wurtzite GaN (space group P63mc), Cd on Ga's site next to P on N's site, charge 0, spin 1/2, about Cs symmetry, nucleus: Ga with 3 N at 1.92 to 1.93 Å and 1 P at 2.23 Å, 2.23 Å from the atom with the most spin / r2SCAN on HSE06 geometries (remark: the isotropic part lacks core polarization; in a test radical the isotropic part was over 25% off the all-electron value) / isotropic ⁶⁹Ga hyperfine coupling a: -49.9 MHz / axial ⁶⁹Ga hyperfine coupling b (A∥ = a + 2b): 1.56 MHz